Computed values

triclinic C12H12ClCuN4O4S4 (P-1, No. 2) by r2SCAN+rVV10 → hole mass (at 3° from b) 3.5 m_e, hole mass (at 2° from a) 12 m_e
orthorhombic BaTb2S4 (Pnma, No. 62) by r2SCAN+rVV10 → hole mass (along a) 0.52 m_e, hole mass (along c) 1.7 m_e, hole mass (along b) 2.4 m_e
trigonal CeMnI6 (P-31m, No. 162) by r2SCAN+U+rVV10 → hole mass (in the ab plane) 1.4 m_e, hole mass (along c) 1.9 m_e
rhombohedral Cs4NdPm3Se8 (R-3m, No. 166) by r2SCAN+rVV10 → hole mass (in the ab plane) 0.55 m_e, hole mass (along c) 3.4 m_e
trigonal GaGeAsS (P3m1, No. 156) by r2SCAN+rVV10 → hole mass (in the ab plane) 1.7 m_e, hole mass (along c) 0.16 m_e
C38H34N6 (P-1) by r2SCAN+rVV10 → hole mass (at 18° from [01−1]) 0.61 m_e, hole mass (at 18° from [1−10]) 21 m_e
triclinic C6H16CaN14O10 (P-1, No. 2) by r2SCAN+rVV10 → hole mass (at 5° from a) 1.1 m_e, hole mass (at 11° from the normal to the ac plane) 9.2 m_e, hole mass (at 11° from c) 28 m_e
triclinic C12H12CuN10O6 (P-1, No. 2) by r2SCAN+rVV10 → hole mass (at 3° from [1−10]) 9.1 m_e, hole mass (at 20° from the normal to the ab plane) 34 m_e
KAgCrCl6 (C2) by r2SCAN+U+rVV10 → hole mass (along b) 8.1 m_e, hole mass (at 15° from a) 25 m_e
K6GaAs3 (P21/m) by r2SCAN+rVV10 → hole mass (at 3° from the normal to the ab plane) 1.5 m_e, hole mass (along b) 3.3 m_e, hole mass (at 3° from a) 3.7 m_e
monoclinic Gd2Ag2SeS3 (Cm, No. 8) by r2SCAN → hole mass (at 20° from [101]) 0.65 m_e, hole mass (along b) 0.71 m_e, hole mass (at 23° from [10−1]) 0.72 m_e
monoclinic Sr2TiS8O28 (P21/c, No. 14) by r2SCAN → hole mass (along a) 4.3 m_e